DFT results

Formula, Space group, System, observed, Functional, Result
Al1 Zn3, #123, "Cu_Zn defect (next to 4 Al and 8 Zn), 1 out of 24", -, HSE06, DOS near E_F (about ±0.4 eV) 0.263 states/eV per atom
Co1 Mo2 Ru5, #123, -, -, BEEF-vdW, DOS near E_F (about ±0.4 eV) 0.992 states/eV per atom
In1 Nb3 Ru4, #166, "Co_Ru defect (next to 1 In, 7 Nb and 6 Ru), 1 out of 16", -, HSE12s, DOS near E_F (about ±0.4 eV) 0.372 states/eV per atom
Al1 Mn1, #221, -, "Al1 Mn1 (τ, P4/mmm): ordered moment 1.94 μB (for Mn)", LDA, DOS near E_F (about ±0.4 eV) 1.169 states/eV per atom; DOS spin polarization near E_F -65.54 %; maximum spin magnetic moment on a single atom 1.864 μ_B